{"formula": "clean W(110)", "case": "surface W atom (bonded to 10 W, and to Mo of the adsorbate; level with the adsorbate-free surface's top heavy atom; one of 2 alike) beside reacted MoCl5 (split into Cl2Mo (on W) and 3 × Cl (on W)), adsorbate coverage of 0.88 per nm²", "xc": "r2SCAN ΔSCF on r2SCAN+rVV10 geometries", "remark": "its lab check passed, but had no case like this; other products may be lower", "W 4f7/2 binding energy (referenced to the Fermi level, calibrated to one measured line) [eV]": 31.05, "ΔEB(W 4f7/2) relative to the substrate line [eV]": -0.34, "initial-state part of BE(W 4f7/2) − BE(substrate W 4f7/2) [eV]": -0.31, "screening component of the substrate-referenced tungsten 4f7/2 binding-energy shift [eV]": -0.03}